r2SCAN predicts that La6In2N (Fm-3m) has a D(E) averaged from about 0.2 eV below to about 0.2 eV above EF of 0.741 states/eV per atom.
r2SCAN predicts that CePtIn2 (Cmcm) (remark: doubtful: the average over energy may be far from the value at the Fermi level itself, and can even change the other way) has a D(E) averaged from about 0.2 eV below to about 0.2 eV above EF of 1.609 states/eV per atom.
r2SCAN+SOC predicts that V3Ru4Zn (R-3m) has a ΔHf of -0.38 eV per atom.
r2SCAN gives Cu2CdSiTe4 (Ama2) an E_onset (α = 10 μm⁻¹) of 1.350 eV, an optical reflectance for 589 nm light of 31.23 %, a refractive index n (λ = 589 nm) of 3.328, an extinction coefficient at 589 nm of 0.790, a refractive index n (λ = 193 nm) of 1.620 and an extinction coefficient at 193 nm of 2.210.
MS2 gives MgInF5 (Immm) a V/N of 13.8 Å^3/atom.
r2SCAN predicts that NaAu3ZrSe2S2 (Cmm2) has an E_onset (α = 10 μm⁻¹) of 2.112 eV, an optical reflectance for 589 nm light of 29.23 %, a refractive index n (λ = 589 nm) of 3.284, an extinction coefficient at 589 nm of 0.458, a refractive index n (λ = 193 nm) of 2.062 and an extinction coefficient at 193 nm of 1.099.
MS-PBEl gives C4H10S (P1) (remark: doubtful: it includes the strain energy of another functional's geometry) a ΔHf of -0.18 eV per atom.
PBEsol predicts that Mg6SnAl (P4/mmm) has a calculated band gap of 0.00 eV.
LDA predicts that NbWMn2 (Pm-3m) has a D(E) averaged from about 0.4 eV below to about 0.4 eV above EF of 1.371 states/eV per atom.
PBEsol gives NaLi2Rh3S6 (R-3) (+0.8% uniaxial deformation along [0001]) a V/N of 16.3 Å^3/atom.
r2SCAN predicts that ordered Cd0.8Zn0.2Se (I-4) has a calculated smallest valence-to-conduction band gap at the same k-point of 1.142 eV.
BEEF-vdW gives C12H36Cl12O6S6Tc3 (P-1) (external pressure of 3 GPa) (remark: doubtful) a CBM effective mass of 7.90 m_0.
HLE17 gives C2H6Cl5TaTe (Cmc21) (external pressure of 4 GPa) a calculated band gap of 1.57 eV.
HISS+SOC gives Lu2AsTe (P3m1) (remark: doubtful: it includes the strain energy of another functional's geometry) a total energy with respect to the P63/mmc-ordered phase of 56.32 meV per atom.
HSE06+D3(BJ) gives Bi4Ge3O12 (I4/mmm) (+4.5% uniaxial strain along [110]) a calculated smallest valence-to-conduction band gap at the same k-point of 2.987 eV and a median ħω of optical transitions of 7.838 eV. In the lab, unstrained Bi4Ge3O12 (eulytite, I-43d) shows a band gap of 4.1 eV (298 K, approximate value).
rev-vdW-DF2 predicts that InGeTe3 (P-31m) has a V/N of 31.9 Å^3/atom.